{"compound": "Mn4FeCoGe2", "space_group": "P-4m2", "system": "2 + 2 superlattice", "method": "PBEsol", "remark": "doubtful", "density of states within about 0.4 eV of the Fermi level [states/eV per atom]": 0.707, "largest spin moment on one atom [μB]": 2.606}
{"compound": "TiAu2", "space_group": "I4/mmm", "method": "WC", "density of states within about 0.4 eV of the Fermi level [states/eV per atom]": 0.688, "spin polarisation near the Fermi level [%]": 21.63, "largest spin moment on one atom [μB]": 0.242}
{"compound": "Ti₅V", "space_group": "P6̄2m", "method": "PBEsol", "density of states within about 0.4 eV of the Fermi level [states/eV per atom]": 1.448}
{"compound": "CrFeIr6", "space_group": "Pmma", "system": "2 + 2 superlattice", "method": "r2SCAN+SOC", "remark": "not the ground state", "density of states within about 0.4 eV of the Fermi level [states/eV per atom]": 0.782, "largest spin moment on one atom [μB]": 3.177, "largest orbital moment on one atom, in size [μB]": 0.082}